[RPBE] (11-20) TaCu surface [R-3m], 6.9 Å thick film (remark: doubtful): density of states within about 0.2 eV of the Fermi energy = 0.813 states/eV per atom
[r²SCAN] AlB2-type ZrB2 [P6/mmm], C substituting for B, 1 in 16: cell length a = 3.145 Å, lattice constant c = 3.565 Å, average nearest-neighbor distance at the 3-coordinate dopant site = 1.789 Å, relative change in volume per atom = -1.003 %